First-principles data

DFT (r2SCAN) predicts that Co₇Fe₉ (Pm-3m, No. 221) has a rigidity modulus of 121 GPa and a tensile modulus of 304 GPa.